| crystal | symmetry | system | method | Sb p-orbital character of the CBM in the freestanding monolayer [%] | Te s contribution to the monolayer conduction band minimum [%] | Te p-orbital character of the CBM in the freestanding monolayer [%] | Ti s contribution to the monolayer conduction band minimum [%] | contribution of titanium d orbitals to the bottom of the conduction band of an isolated single layer [%] |
|---|---|---|---|---|---|---|---|---|
| rhombohedral Ti3Co3SbTe3 | #160 | orbitals: Co Sb Te Ti | r²SCAN+rVV10 | 6 | 0.0 | 5 | 0.0 | 47 |